DFT results

[hybrid DFT (HSE06)] wurtzite AlN (P63mc, #186), complex formed by a missing aluminum atom and a substitutional gallium impurity at the aluminum site (V_Al–Ga_Al), charge -1, spin 1, about C1 symmetry, nucleus: N with 3 Al at 1.80 to 1.82 Å, 3.45 Å from the atom with the most spin: a_iso(¹⁴N) = 3.41 MHz, ¹⁴N anisotropic hyperfine constant b (A∥ = a + 2b) = 2.24 MHz, e²Qq/h (¹⁴N) = 0.34 MHz, η_EFG = 0.75, Voronoi atomic spin population ρ = 0.091 electrons, s contribution to the site's PAW-sphere spin magnetisation = 0.004 electrons